Calculated properties

CoSiO$_3$ in No. 148 was studied in r2SCAN+U, where its net moment equals 0.00 μB per atom.
Within DFT (r2SCAN), PrTh3Al8 in Pmmn (remark: 4f moments left out) is found to have a net moment of 0.02 μB per atom.
Within DFT (r2SCAN), Li2CoN in P4/mmm is found to have a net moment of 0.00 μB per atom.
YCu$_3$I$_6$ in No. 163 was studied in DFT (r2SCAN), where its net moment equals 0.00 μB per atom.
Ge2TeI2 in R-3m was studied in r2SCAN+rVV10, where its net moment equals 0.00 μB per atom.
Within DFT (r2SCAN), Lu$_5$Sc$_2$NbSn$_{16}$ in No. 2 is found to have a net moment of 0.00 μB per atom.
RhPd$_4$In$_4$Ga in No. 160 was studied in HSE06+D3, where its net moment equals 0.00 μB per atom.
Within DFT (r2SCAN), MnPd$_{15}$PS$_{15}$ in No. 1 (remark: the magnetic order is undecided) is found to have a net moment of 0.00 μB per atom.
Within r2SCAN+rVV10, LaY$_2$S$_4$ in No. 166 is found to have a net moment of 0.00 μB per atom.
Within DFT (r2SCAN), Cs$_2$Ti$_3$O$_6$ in No. 2 is found to have a net moment of 0.00 μB per atom.
Ag4Hg4V3O12(AsO4) in Pm was studied in DFT (r2SCAN), where its net moment equals 0.00 μB per atom.
Within r2SCAN+rVV10, Ra$_7$Ti$_8$O$_{24}$ in No. 221 (remark: the magnetic order is undecided) is found to have a net moment of 0.05 μB per atom.
Sc$_4$Ir$_5$Ga in No. 123 was studied in DFT (r2SCAN), where its net moment equals 0.00 μB per atom.
Within r2SCAN+rVV10, Ba$_2$ZnSb$_2$ in No. 72 is found to have a net moment of 0.00 μB per atom.
Within DFT (r2SCAN), Fe$_{10}$Al in No. 139 is found to have a net moment of 2.34 μB per atom.
Within r2SCAN+rVV10, K$_2$OsO$_3$ in No. 71 is found to have a net moment of 0.00 μB per atom.
RbHf$_4$Zr$_2$TiN$_8$ in No. 166 was studied in DFT (r2SCAN), where its net moment equals 0.00 μB per atom.
LaIr$_2$Al$_9$ in No. 191 was studied in DFT (r2SCAN), where its net moment equals 0.00 μB per atom.
Within DFT (r2SCAN), BiAlF$_6$ in No. 148 is found to have a net moment of 0.00 μB per atom.
Ta4Rh13Pt3 in P4/mmm was studied in DFT (r2SCAN), where its net moment equals 0.00 μB per atom.
Within DFT (r2SCAN), monoclinic MoO$_2$ in No. 14 is found to have a net moment of 0.00 μB per atom.
TlZr$_2$CSe$_2$ in No. 164 was studied in DFT (r2SCAN), where its net moment equals 0.00 μB per atom.
Th2ScBi2Se in P-3m1 was studied in r2SCAN+rVV10, where its net moment equals 0.00 μB per atom.
W$_5$Al$_2$B$_4$ in No. 71 was studied in DFT (r2SCAN), where its net moment equals 0.00 μB per atom.
Within DFT (r2SCAN), ZrW2 in Fd-3m is found to have a net moment of 0.00 μB per atom.
Within r2SCANh, MgTcSi$_{62}$ in No. 160 (remark: the magnetic order is undecided) is found to have a net moment of 0.05 μB per atom.
Within DFT (r2SCAN), Na$_4$Ga$_3$Ge$_3$O$_{12}$(OH) in No. 9 is found to have a net moment of 0.00 μB per atom.
TiVTe$_4$ in No. 10 was studied in r2SCAN+D4, where its net moment equals 0.26 μB per atom.
Within DFT (r2SCAN), V$_8$CoAl in No. 123 is found to have a net moment of 0.00 μB per atom.
Within r2SCAN+rVV10, ZnIn$_2$SnN$_4$ in No. 31 is found to have a net moment of 0.00 μB per atom.
CuAu$_2$O$_4$ in No. 88 was studied in r2SCAN+U+rVV10, where its net moment equals 0.14 μB per atom.
BaZnAsF in No. 129 was studied in DFT (r2SCAN), where its net moment equals 0.00 μB per atom.